{"formula": "barium tungsten rhenium oxide Ba2WReO6", "sg": "Fm-3m, no. 225", "xc": "PBEsol", "ΔHf [eV/atom]": -2.35}
{"formula": "Sr2TiPbO6", "sg": "P4/mmm", "xc": "PBE", "ΔHf [eV/atom]": -2.34}
{"formula": "vanadium tungsten nitride VWN2", "sg": "Imm2, no. 44", "case": "under uniaxial strain of -1% in the [100] direction", "xc": "PET-MAD-S 1.6 (machine-learned potential)", "E_strained − E_unstrained [meV atom⁻¹]": 1.349, "uniaxial tensile stress (negative in compression) [GPa]": -4.650}
{"formula": "Ge2Bi2Se2Te3", "sg": "Cm, no. 8", "xc": "PBEsol", "density ρ [g/cc]": 6.934, "mean nearest-neighbour distance [Å]": 2.763, "a-axis length [Å]": 13.27, "b lattice parameter [Å]": 5.941, "cell parameter along the c axis [Å]": 9.412, "angle between the a and c axes of the conventional cell [deg]": 134.5}